First-principles data

PBEsol ΔSCF on r2SCAN geometries gives a C–Sn defect pair (C_O–Sn_Hf) in monoclinic HfO2 (P2_1/c) (charge -2, on the O site with 4 Hf at 2.14 to 2.25 Å, atom: Hf with 6 O at 2.08 to 2.27 Å and 1 C at 2.18 Å, 2.2 Å from the defect) (remark: such values missed their lab check, which had only other elements; the frozen core may make Hf's shifts 10 to 20% too large) a Hf 4f XPS chemical shift relative to the defect-free host of -1.25 eV.
PBEsol ΔSCF on HSE06 geometries gives a Hf atom (bonded to 7 O at 2.00 to 2.22 Å; 2.6 Å from the defect's centre; 1.5 Å into the monoclinic HfO2 from the interface) at interstitial H (charge +1; 0.4 Å into the amorphous SiO2 from the interface) in a stack of m-HfO2(001) on a-SiO2 (remark: atoms' shifts narrowly missed their lab check; one small model of the interface; the frozen core made Hf's shifts 21% too large in test molecules) a Hf 4f XPS chemical shift from the mean line inside the monoclinic HfO2 layer of the defect-free stack of 0.47 eV, a Hf 4f binding energy shift due to initial-state effects, taking as reference the mean line inside the defect-free monoclinic HfO2 layer of 0.35 eV and a Hf 4f final-state shift relative to the mean line of the defect-free monoclinic HfO2 interior of 0.12 eV.